Within DFT-r2SCAN, Y4MgAl2 (R-3m) is found to have a maximum sphere-projected spin moment of 0.17 μB.

Within DFT-r2SCAN, ordered K₁.₅Na₀.₅RuO₄ (C2/c) is found to have a maximum sphere-projected spin moment of 0.79 μB and a min E(other magnetic orders) − min E(altermagnetic orders) of -6.5 meV per magnetic atom.